Computed values

We ran MACE-MPA-0 (machine-learned potential) on Ba₄CuAu₃As₄ (barium copper gold arsenide) in Imm2 and found that its mean atomic volume is 27.6 Å3/atom. We ran PET-MAD-S 1.6 (machine-learned potential) on Cd₂SPo in I-42d and found that its mean atomic volume is 31.1 Å3/atom. When NiPd₂Cd₄ intermetallic in I4/mmm is calculated with DFT-PBEsol, the mean atomic volume is 16.6 Å3/atom. When InGa₃P₂As₂ in Cm is calculated with DFT-HSE06, the mean atomic volume is 22.8 Å3/atom.